Computed values

| Formula | Symmetry | Case | Functional | Result |
|---|---|---|---|---|
| TiTaAl$_6$ | Cmmm, no. 65 | - | r2SCAN meta-GGA | lattice constant a 5.409 Å; lattice constant b 8.551 Å; lattice constant c 5.409 Å |
| La$_2$TaNbO$_8$ | P2, no. 3 | - | r2SCAN meta-GGA | lattice constant a 5.311 Å; lattice constant b 5.711 Å; lattice constant c 5.487 Å |
| TaV$_4$ | C2/m, no. 12 | - | GGA-PBE | lattice constant a 12.65 Å; lattice constant b 4.312 Å; lattice constant c 2.698 Å; density 8.762 g/cm³; mean distance to the nearest neighbour 2.562 Å; β of the conventional cell 97.93 ° |
| PdF$_4$ | I4$_1$md, no. 109 | - | GGA-PBEsol | lattice constant a 6.579 Å; lattice constant c 5.925 Å; density 4.725 g/cm³; mean distance to the nearest neighbour 1.895 Å; shortest distance between two atoms 1.855 Å |
| SnGe2SeTe2 | P3m1 | - | GGA-PBE | lattice constant a 4.234 Å; lattice constant c 10.86 Å; density 5.890 g/cm³; mean distance to the nearest neighbour 2.858 Å; shortest distance between two atoms 2.854 Å |
| In$_2$TeSe | R3m, no. 160 | - | PBE+D3(BJ) | lattice constant a 4.170 Å; lattice constant c 25.32 Å; density 5.701 g/cm³; mean distance to the nearest neighbour 2.747 Å; mean spacing of the layers 8.438 Å |
| Y$_3$Sc$_4$InN$_8$ | Pm, no. 6 | - | GGA-PBE | lattice constant a 5.778 Å; lattice constant b 3.321 Å; lattice constant c 10.95 Å |
| Ga$_2$SeS | P3m1, no. 156 | Br incorporated on the S sublattice (site 1 of 2), 1 in 8 | PBE+D3(BJ) | lattice constant a 3.720 Å; lattice constant c 15.63 Å; mean distance from the doped site to its 3 nearest neighbours 2.720 Å; change in volume per atom 1.330 % |